Calculated properties

crystal, case, theory, remark, isotropic HFCC for lanthanum-139 [MHz], b(¹³⁹La) (A∥ = a_iso + 2b) [MHz]
A-type La2O3, "complex of an Al atom occupying a La lattice site and a Zr atom occupying a La lattice site, charge 0, spin 1/2, about Cs symmetry, nucleus: La with 7 O at 2.40 to 2.65 Å, 4.01 Å from the atom with the most spin, mean of 2 alike", r2SCAN on HSE06 geometries, hardly checked against measurements for such a metal; this charge is never the stable one; the isotropic part lacks core polarization, 18.7, 0.79